First-principles data

At the PBE level, CoNiGeSi (P2_1) shows a volume of 12 Å³ per atom.
At the PBEsol level, the point defect Sb_Si in orthorhombic platinum silicide (6.25% Sb-doped) shows a lattice constant a of 5.668 Å, a lattice constant b of 3.624 Å, a lattice constant c of 5.936 Å, a mean distance from the doped site to its 8 nearest neighbours of 2.754 Å and a change in volume per atom of 2.369 %.
At the PBEsol level, the (100) surface of WGeSi (I4mm) (9.8 Å film) shows a work function of 4.9 eV.
At the LDA level, a sheet of manganese phosphorus triselenide (MnPSe3) (R-3) (1 layer thick) (remark: not the ground state) shows a density of states within about 0.2 eV of the Fermi level of 0.405 states/eV per atom, a spin polarisation near the Fermi level of 62.81 % and a largest spin moment on one atom of 4.290 μB.